Simulation summary

| crystal | system | theory | remark | result |
|---|---|---|---|---|
| Si(100)-(2×1) passivated with one H per dimer atom (two per dimer) | etch step (*Si)SiF3 + HF(g) + NH3(g) → *SiH + NH3(g) + SiF4(g) (HF breaking the last Si-Si back bond, with NH3 as the proton's relay; once the site has reacted with 2 HF), 1.18 nm² cell | ωB97M-V//r²SCAN+rVV10 with a CCSD(T) cluster correction | r2SCAN+rVV10 missed its lab check on barriers; a higher saddle may lie on the way | intrinsic barrier from the adsorbed state 0.67 eV |
| OH-terminated α-cristobalite SiO<sub>2</sub>(101), 4.9 single SiOH/nm² | reaction O-Fe(iPr-amd)* + HCOOH → O-Fe(O2CH)* + HiPr-amd (co-reactant's ligand exchange; following O-H* + Fe(iPr-amd)2 → O-Fe(iPr-amd)* + HiPr-amd; the grafted Fe is bonded to one O and one OH of the surface; iPr-amd = N,N'-diisopropylacetamidinato), 1.63 nm² cell | RPBE//r²SCAN+rVV10 | r2SCAN+rVV10 missed its lab check on barriers; a lower path may exist | forward reaction barrier from the adsorbed state 0.08 eV; transition-state energy relative to the separated reactants -0.11 eV; ΔE‡_rev (adsorbed products) 0.49 eV; overall activation energy, largest rise from any state to a later one, with desorption included 0.08 eV |
| (111)-oriented germanium in which every top surface atom carries one H atom | etch step (*Ge)GeBr3 + HF(g) + H2O(g) → *GeH + GeBr3F(g) + H2O(g) (HF breaking the last Ge-Ge back bond, with H2O as the proton's relay), 1.25 nm² cell | RPBE//r²SCAN+rVV10 | r2SCAN+rVV10 missed its lab check on barriers; a lower path may exist | ΔE‡ relative to the adsorbed reactants 2.71 eV; transition-state energy relative to the separated reactants 2.44 eV; ΔE‡_rev (adsorbed products → TS) 2.30 eV |
| Si<sub>0.5</sub>Ge<sub>0.5</sub>(100) (2×1) reconstruction with one Cl on each atom of the dimers | etch step Cl(g) → Cl (on its neighbour Si), with none of the surface's bonds parted (the first reaction of Cl• near the Si-Si back bond of (*Ge)(*GeCl)(*Si)SiCl), 1.22 nm² cell | HSE06-D3(BJ)//r²SCAN+rVV10 | this method missed its lab check on barriers; another bond may react more easily; its electronic state is in doubt; one random arrangement of the alloy; semilocal DFT tends to lower or remove radicals' barriers; the etchant has already bound at the start; the saddle may be that of another motion | energy barrier from the start of the reaction path 0.07 eV |